{"compound": "Ta2TiSi3C6", "space_group": "P3m1", "system": "+3.6% shear strain between [0001] and [11-20]", "method": "DFT (r2SCAN)", "electronic DOS in a window of about ±0.4 eV centered on the Fermi energy [states/eV per atom]": 0.288, "strain energy [meV/atom]": 2.716, "shear stress σs [GPa]": 2.016}
{"compound": "In4Ni4BiSb3", "space_group": "P-43m", "method": "DFT (r2SCAN)", "electronic DOS in a window of about ±0.4 eV centered on the Fermi energy [states/eV per atom]": 0.398, "highest Gamma-point phonon wavenumber of the calculated cell [cm-1]": 182.9, "mixing enthalpy with respect to F-43m InNiSb and F-43m InNiBi [meV/atom]": 2.721}
{"compound": "BaZnSn", "space_group": "Cmcm", "method": "hybrid DFT (HSE06)", "electronic DOS in a window of about ±0.4 eV centered on the Fermi energy [states/eV per atom]": 0.209}
{"compound": "Fe4SbAs", "space_group": "Imma", "method": "DFT (r2SCAN)", "electronic DOS in a window of about ±0.4 eV centered on the Fermi energy [states/eV per atom]": 0.497, "spin polarization near the Fermi level [%]": -28.22, "highest Gamma-point phonon wavenumber of the calculated cell [cm-1]": 301.9, "largest atomic spin magnetic moment [μB]": 2.990, "mixing enthalpy with respect to P4/nmm Fe2As and P4/nmm Fe2Sb [meV/atom]": 28.12}